compound	system	method	remark	result
(10-10) surface of AlN with one OH group bonded to each outermost aluminum and one hydrogen atom to each outermost nitrogen	band of the O-H stretch of OH bonded to Al (one mode per cell) at the reacting site after the step O-H* + HfCl4 → O-HfCl3* + HCl, 0.9 nm² cell	rev-vdW-DF2	not checked against measurements; the product may have lower forms	infrared intensity (per cell, field normal to the surface) 40 km/mol
amorphous 3:1:1 indium-gallium-zinc oxide	O atom (bonded to 3 In and 1 Zn; 3.11 Å from the defect) at interstitial H (charge +1; as a hydroxyl; nearest metals In at 2.6 Å, Ga at 2.7 Å, In at 2.7 Å, In at 2.9 Å and In at 3.0 Å)	r²SCAN	not checked against measurements; a learned potential made the glass; without the cell's charged background, about 0.2 eV higher per unit of positive charge; with the core hole its sign may differ	initial-state O 1s binding-energy shift (relative to its element's mean in the defect-free film) 0.60 eV; initial-state O 1s binding-energy shift (relative to the same atom without the defect) 0.53 eV
α-cristobalite SiO2(101) surface with 4.9 single silanol groups/nm²	reaction Y-O-H* + Zr(NMe2)4 → Y-O-Zr(NMe2)3* + HNMe2 (next cycle's ligand exchange; following O-H* + YCp3 → O-Y(C5H5)2* + CpH and then O-Y(C5H5)2* + H2O → O-Y(C5H5)(OH)* + CpH and then O-Y(C5H5)(OH)* + H2O → O-Y(OH)2* + CpH; the grafted Y is bonded to three O and one OH of the surface), 1.63 nm² cell	r²SCAN+rVV10	a surface group had already gained or lost an atom, unlike in the equation; the starting fragment isn't quite the equation's	zero-point correction to the activation barrier (from the adsorbed state) -0.09 eV; zero-point correction to the transition-state energy (relative to the separated reactants) -0.06 eV; zero-point correction to the adsorption energy before reaction 0.03 eV; zero-point correction to the reaction energy (from the separated reactants to the separated products) 0.06 eV
GeO2 (amorphous)	reaction Ge-O + NH3 → Ge-NH2 + H-O of one molecule with one Ge-O bond, at one 1.76 Å bond picked as typical, with the attacked Ge bonded to O at 1.74, O at 1.75, O at 1.76 and O at 1.77 Å, and the leaving O to 2 Ge at an angle of 126° to the bond	r²SCAN+rVV10	a learned potential made the glass; other bonds change too; the attacked bond doesn't fully break	zero-point correction to the reaction energy (from the free gas and the empty glass) 0.14 eV